DFT results

In6Sb5N (space group P31m), -3.6% biaxial strain in the (0001) plane by DFT (r2SCAN) -> volume per atom 29.3 Å^3/atom
Zn3InAlO6 (space group R3m), -2% biaxial strain in the (0001) plane by DFT (PBE) -> volume per atom 11.7 Å^3/atom
TaSiC2 (space group P63mc) by SevenNet-l3i5 (machine-learned potential) (remark: without LO-TO splitting) -> ω_max(Γ) 742 cm^-1
TlGaSSe, sheet by r2SCAN+D4 (remark: doubtful) -> E_vac − E_VBM 5.17 eV
orthorhombic HfZr2N3 (space group Immm) by DFT (PBE) -> heat of formation -1.77 eV/atom
MnGa2O4 (space group Fd-3m), +3% uniaxial strain along [110], other dimensions held by MACE-MPA-0+D3(BJ) (machine-learned potential) -> elastic strain energy 7.918 meV per atom, σ (uniaxial, tension positive) 7.460 GPa
tetragonal perovskite VPbO3, spins alternating (100) planes by DFT (LDA) (remark: doubtful: it includes the strain energy of another functional's geometry) -> energy relative to the ferromagnetically initialized configuration 2.04 meV per V atom
Sb2S3, sheet by DFT (PBEsol) (remark: without LO-TO splitting) -> ω_max(Γ) 290 cm^-1
cubic CoVSi (space group F-43m) by vdW-DF2 (remark: doubtful: it includes the strain energy of another functional's geometry) -> heat of formation -0.38 eV/atom
orthorhombic Mn2SrP4 (space group Fddd) by DFT (PBE) -> volume per atom 17.3 Å^3/atom
cinnabar-type HgTe by GW (G₀W₀@PBEsol) -> calculated minimum direct band gap 1.208 eV [observed: HgTe (zincblende, F-43m): band gap 0.0 eV (298 K, zero-gap, direct)]
tetragonal ordered PbS0.2Te0.8 (space group I4/mmm) by DFT (PBEsol) (remark: doubtful: the gap is so narrow that the bands may be inverted) -> average electron effective mass 0.16 m0
Al2GeSiO7 (space group Cm), +1% biaxial strain in the (001) plane, other dimensions held by DFT (PBE) -> elastic strain energy 2.211 meV per atom, direction-averaged in-plane stress σip (positive for tension) 3.224 GPa
cubic Al3Rh (space group Pm-3m), +2% uniaxial strain along [111], other dimensions held by revTPSS -> average DOS within approximately ±0.2 eV of the Fermi level 0.316 states/eV per atom, average vF 6.135 10⁵ m/s, elastic strain energy 3.646 meV per atom, σ (uniaxial, tension positive) 4.011 GPa
cubic Li2S by AM05 -> lowest Γ-point phonon frequency excluding acoustic modes (imaginary reported as negative) 323.7 cm^-1, ε∞ (isotropic average) 3.871, orientationally averaged refractive index in the long-wavelength limit 1.967, optical anisotropy Δn (ne − no) 0.000
Ga3Sc2InN6 (space group P3m1) by PET-OMat-S+D3(BJ) (machine-learned potential) -> heat of formation -0.74 eV/atom
tetragonal CrN (space group I4/mmm), -0.8% uniaxial strain along [110] by revPBE -> net magnetization 0.00 μB/atom
cubic TaZrC2 (space group Fd-3m) by DFT (PBEsol) -> average DOS within approximately ±0.4 eV of the Fermi level 0.276 states/eV per atom, total energy with respect to the R-3m-ordered phase -0.249 meV per atom
cubic MnTlF3 (space group Pm-3m) by r2SCANh -> calculated Eg 3.90 eV
monoclinic TaSbO5 (space group Pm), at 12 GPa by RPBE -> volume per atom 12.7 Å^3/atom
monoclinic ordered Sc0.25Ga0.25Al0.5N (space group Cm), +1.6% biaxial strain in the (010) plane by MACE-MPA-0 (machine-learned potential) -> volume per atom 12.1 Å^3/atom
hexagonal TiBaTe3 (space group P6_3/mmc) by WC -> volume per atom 31.0 Å^3/atom
trigonal Ga9ScLa2 (space group P-3m1) by PET-OMAD-S (machine-learned potential) -> volume per atom 19.8 Å^3/atom
orthorhombic GaPtMn2 (space group Pmmm) by MACE-MPA-0 (machine-learned potential) -> bulk modulus K 129 GPa
Al2PSb (space group R3m) by DFT (PBE) -> unit-cell edge length a 4.139 angstrom, lattice constant c 20.39 angstrom, mass per unit volume 3.403 g/cc, mean nearest-neighbour distance 2.468 angstrom, shortest Al nearest-neighbour distance 2.390 angstrom, longest Al–X distance (X = first-shell neighbor) 2.677 angstrom
Ru2Co2CuAl3 (space group P2/m), +3% biaxial strain in the (001) plane, other dimensions held by DFT (LDA) -> average DOS within approximately ±0.2 eV of the Fermi level 1.098 states/eV per atom
tetragonal MoTiC (space group I-4m2), +1% biaxial strain in the (001) plane by PET-OMat-S (machine-learned potential) -> elastic strain energy 3.194 meV per atom, direction-averaged in-plane stress σip (positive for tension) 3.830 GPa
WHg2O4, nanosheet by DFT (PBE) -> calculated minimum direct band gap 2.673 eV
LiNbO3-type ZnGeO3 (space group R3c), +1% biaxial strain in the (10-10) plane by DFT (PBE) -> harmonic mean of the directional hole effective masses 2.445 m0, elastic strain energy 1.929 meV per atom, direction-averaged in-plane stress σip (positive for tension) 3.312 GPa
tetragonal HfTi2CN2 (space group I4/mmm), -1.5% uniaxial strain along [001] by MACE-MPA-0 (machine-learned potential) -> elastic strain energy 4.141 meV per atom, σ (uniaxial, tension positive) -8.541 GPa
orthorhombic CoTmBa2Te5 (space group Cmc2_1) by DFT (PBE) -> heat of formation -1.36 eV/atom
Ni3Pd (space group Fm-3m), at 2 GPa by DFT (LDA) -> average DOS within approximately ±0.2 eV of the Fermi level 1.859 states/eV per atom, spin polarisation of the electronic states near the Fermi level -50.35 %, highest spin magnetic moment among all atomic sites 0.565 μB